Calculated properties

We ran r2SCAN meta-GGA on monoclinic SrCa3Sn4O12(121) (space group Pm) and found that its E_surf is 1.4 J/m^2.

When orthorhombic Y4C5 (space group Pbam) is calculated with r2SCAN+rVV10, the atomic volume is 16 Å³/atom.

We ran r2SCAN meta-GGA on monoclinic LaNb3O9(10-1) (space group P21/m) and found that its E_surf is 0.5 J/m^2.

When the (110) surface of Heusler ScPd2Al (space group Fm-3m) is calculated with r2SCAN meta-GGA (remark: on (110), next to Pd and Sc), the r2SCAN dissociative adsorption energy of CH4 (adjacent fragments) is 0.40 eV.

When orthorhombic Ti2VO4 (space group Imma) is calculated with r2SCAN+U, the ρ is 4.54 g/cc and the energy relative to the most stable decomposition products is 89 meV atom⁻¹.

We ran r2SCAN+rVV10 on the (001) surface of InSbSe (space group Pnma) and found that its E_surf is 0.5 J/m^2.

We ran r2SCAN+rVV10, without spin-orbit coupling, averaged at 300 K, over all directions on rhombohedral Sr3WO6 (space group R-3) and found that its average effective mass of holes is 5.67 m_e.

We ran a calculation of effective masses (r2SCAN on HSE06's structure, without spin-orbit coupling) on monoclinic MgZn2Se3 (space group Cc) and found that its splitting between the top two valence bands at the VBM is 0.01 eV.

When orthorhombic La3Cu4Sn4 (space group Immm) is calculated with r2SCAN meta-GGA, the ρ is 7.55 g/cc, the energy relative to the most stable decomposition products is 7 meV atom⁻¹, the energy of cohesion is 4.26 eV atom⁻¹ and the electronic density of states at the Fermi level N(EF) is 0.25 per eV per atom.

We ran the study of a defect (r2SCAN, along one configuration coordinate) on W incorporated on the vanadium sublattice in monoclinic LaV3O9 (space group P21/m) and found that its defect luminescence FWHM at 300 K is 0.63 eV and its HR factor of the defect is 9.0.

When Ag incorporated on the Mg sublattice in rhombohedral Mg4Se3S (space group R3m) is calculated with r2SCAN+rVV10, against HSE06's band edges, the acceptor ionization energy ΔEA from the valence band edge is 1.61 eV, the ionization energy of the deepest defect level, measured from the nearer band edge is 1.61 eV, the defect-related photoluminescence (PL) peak energy is 1.73 eV and the classical capture barrier is 2.13 eV.

When orthorhombic La5Pb4(100) (space group Pnma) is calculated with r2SCAN meta-GGA, the E_surf is 0.8 J/m^2.

We ran r2SCAN+rVV10, without spin-orbit coupling, over all directions on Zn4Te3S (space group Pmm2) and found that its effective mass of electrons is 0.16 m_e.

We ran G0W0 from r2SCAN, with the vacuum from r2SCAN on triclinic Na2Te4O9(010) (space group P-1) and found that its E_vac − E_CBM (G_0W_0) is 2.46 eV and its G0W0 ionization potential of the most stable surface is 7.45 eV.

When perovskite ScVO3 is calculated with r2SCAN+U, the ρ is 4.62 g/cc and the energy relative to the most stable decomposition products is 35 meV atom⁻¹.

When cubic InAl3Sb4 (space group P-43m) is calculated with r2SCAN+rVV10, the atomic volume is 30 Å³/atom.

When CuHg2AlTe4 (space group I-42m) is calculated with r2SCAN+rVV10, the ρ is 6.78 g/cc, the energy relative to the most stable decomposition products is 7 meV atom⁻¹ and the energy of cohesion is 2.68 eV atom⁻¹.

We ran r2SCAN meta-GGA on cubic CaRh2Sn(110) (space group Fm-3m) and found that its E_surf is 1.0 J/m^2.

We ran BEEF-vdW, on RPBE's structures on tetragonal Ta3Mo3N4(001) (space group P4mm) and found that its E_ads of CO (BEEF-vdW) is -0.83 eV.

We ran derived from HSE06, and from a hydrogen-like model (on r2SCAN+rVV10's band mass), and from the study of a defect (r2SCAN+rVV10, against HSE06's band edges) on Se incorporated on the Bi sublattice in tetragonal Sr4Bi2O (space group I4mm) and found that its charged-defect formation energy of ionized selenium (Fermi energy at the CBM) is 0.83 eV.

When shandite-type Co3Sn2S2 (transition: Curie) is calculated with r2SCAN linear response, the mean-field Curie temperature from linear-response theory is 126 K, the θCW (linear response) is 126 K and the width of the magnon spectrum calculated by linear response is 299 meV.

We ran r2SCAN meta-GGA on orthorhombic Pt3Sn2Sb (space group Cmcm) and found that its E_form is -0.6 eV atom⁻¹.

When rhombohedral CuPO3(10-11) (space group R-3) is calculated with r2SCAN meta-GGA, the E_surf is 0.3 J/m^2.

We ran r2SCAN meta-GGA on La3As4 (space group I-43d) and found that its E_form is -1.4 eV atom⁻¹.